Simulation summary

According to DFT-PBEsol, Fe6Ni8AlGa (Cmmm) has a mean density of states in a window of roughly ±0.4 eV centred on E_F of 0.833 states/eV per atom, a spin polarization P close to the Fermi level of -43.94 %, a VRH shear modulus G of 90.90 GPa, a Young's modulus E in the Hill approximation of 236.8 GPa, a largest normal-mode wavenumber at the simulation cell's Brillouin-zone center of 381.0 cm^-1 and a largest local magnetic moment (spin contribution) of 2.549 μ_B.
At the rVV10 level, a sheet of TeSe2 (C2) (5 layers) shows a hole conductivity effective mass (directional harmonic mean) of 0.274 m0.
At the DFT-r2SCAN level, the N_S defect (4-fold site) in SnS (Amm2) (1 of 12 replaced) shows a mean density of states in a window of roughly ±0.4 eV centred on E_F of 0.170 states/eV per atom.
According to DFT-PBEsol, the Pb_Na defect (site 2 of 2) in Na2CdTiO4 (I-4) (dopant: Pb, 10%) (remark: doubtful) has a total spin magnetic moment of the cell of 0.408 μ_B and a largest local magnetic moment (spin contribution) of 0.046 μ_B.